* Sc6Ga2O [Fm-3m]: MACE-MPA-0 (machine-learned potential) E_form -1.0 eV atom⁻¹
* ordered InP0.2Sb0.8 [R3m]: MACE-MPA-0 (machine-learned potential) G_Hill 17.79 GPa, aggregate Young's modulus Y (VRH) 46.99 GPa, elastic stiffness coefficient c11 74.14 GPa, elastic stiffness coefficient c12 32.31 GPa, elastic stiffness coefficient c13 25.54 GPa, elastic stiffness coefficient c33 77.49 GPa
* Na2SrSnI6 [R3]: DFT-PBEsol lowest zone-center optical phonon frequency (negative if imaginary) 29.07 1/cm, one-third of the trace of the high-frequency dielectric tensor 4.398, directionally averaged long-wavelength refractive index 2.097, refractive index difference ne − no 0.012
* Sn2GeSi9 [P3m1]: r2SCAN+rVV10 E_form 0.1 eV atom⁻¹
* Ga2SSe2 [Cc]: DFT (r2SCAN) atomic volume 24 Å³ per atom
* A15 V3Au: WC average DOS within approximately ±0.2 eV of the Fermi level 1.787 states/eV per atom
* CrB-type zirconium monosilicide, [010] axis strained uniaxially by +2.4%: hybrid DFT (HSE06) calculated band-gap energy 0.0 eV; vs measured: unstrained ZrSi (phase not stated): band gap = 0 eV (metallic, no gap)
* Pd2AuIn2 [P3m1]: hybrid DFT (HSE06) (remark: doubtful: it includes the strain energy of another functional's geometry) E_form -0.5 eV atom⁻¹
* Sc4SnO8 [C2/m]: SevenNet-l3i5 (machine-learned potential) E_form -3.0 eV atom⁻¹
* PtCoO2 delafossite, under 5 GPa pressure: DFT-PBEsol average DOS within approximately ±0.2 eV of the Fermi level 0.160 states/eV per atom, average Fermi velocity 6.469 10⁵ m/s
* BeHgMg2Se4 [R3m], constrained to the BeHgMg2S4 lattice: sX-LDA calculated band-gap energy 1.9 eV
* PbYAgS2Se [Cmcm], on the lattice of BaYAgS2Se: hybrid DFT (HSE06) average distance from each atom to its closest neighbor 2.681 Å, average Pb-site bond length (10 nearest neighbors) 3.418 Å
* ordered Sr0.75Ca0.25O [Pm-3m], [001] axis strained uniaxially by +1%: PET-OMat-S (machine-learned potential) atomic volume 17 Å³ per atom
* Ag2HgGeS3Te [Cm], +1.5% biaxial strain in the (001) plane: DFT (r2SCAN) cell length a 8.467 Å, b 8.163 Å, c 7.131 Å, theoretical density 5.867 g/cc, average distance from each atom to its closest neighbor 2.407 Å, d_min(Hg–first shell) 2.628 Å
* NaGaSeTe [I212121]: hybrid DFT (HSE06) calculated smallest direct gap 2.549 eV
* silicon(IV) bromide [I-42m]: DFT (LDA) (remark: without LO-TO splitting) highest Γ-point phonon frequency 468 1/cm
* zinc monoselenide [Fm-3m]: r2SCAN+D3(BJ) average DOS within approximately ±0.2 eV of the Fermi level 0.271 states/eV per atom, average Fermi velocity 4.234 10⁵ m/s
* CuAl2-type Ta2Ni [I4/mcm], (001) biaxial strain, ε = -3%: DFT (r2SCAN) average DOS within approximately ±0.2 eV of the Fermi level 0.973 states/eV per atom, strain energy 42.88 meV/atom, direction-averaged in-plane stress σip (positive for tension) -14.89 GPa
* CuSiSbS [R3m], constrained to the CuSiAsS lattice: HISS calculated smallest direct gap 2.059 eV
* Cu2AgAu [P2/m]: DFT (LDA) atomic volume 14 Å³ per atom
* Pb7S2Se2Te3 [C2/m]: optPBE-vdW E_form -0.5 eV atom⁻¹
* Cd3ZnSe2Te2 [P3m1]: Stillinger-Weber (force field) elastic stiffness coefficient c44 21.98 GPa, Voigt-Reuss-Hill Poisson ratio ν_VRH 0.289, longitudinal sound velocity vl (polycrystalline) 3.764 km s⁻¹, transverse sound velocity vt of the polycrystalline aggregate 2.050 km s⁻¹, elastic Debye temperature θD 220.7 K
* 1T-NbSe2 [P-3m1], +3.6% shear strain between [11-20] and [0001]: vdW-DF-C09 (remark: without LO-TO splitting) highest Γ-point phonon frequency 304 1/cm
* barium fluosilicate [R-3m]: r2SCAN+SOC E_form -3.8 eV atom⁻¹; vs measured: formation enthalpy = -2894 kJ/mol (298 K)
* NaCdBi [F-43m]: SOGGA atomic volume 29 Å³ per atom
* h-TiAl2: DFT (r2SCAN) average DOS within approximately ±0.2 eV of the Fermi level 0.397 states/eV per atom
* CaMg2NAs [P4/mmm]: DFT (r2SCAN) effective mass of electrons 0.07 m₀
* ZnLaAg2 [R-3m]: DFT-PBEsol E_form -0.2 eV atom⁻¹
* Co2NiCu3Sn6 [R-3], under 16 GPa pressure: DFT (r2SCAN) atomic volume 16 Å³ per atom
* InGa5Al2P8 [R3m]: DFT-PBEsol calculated smallest direct gap 1.109 eV
* V5Si [Cmmm], under 4.5 GPa pressure: DFT-PBEsol lowest zone-center optical phonon frequency (negative if imaginary) 141.3 1/cm
* ScAu4 [I4/m], [110] axis strained uniaxially by +0.8%: PET-OMat-S (machine-learned potential) atomic volume 18 Å³ per atom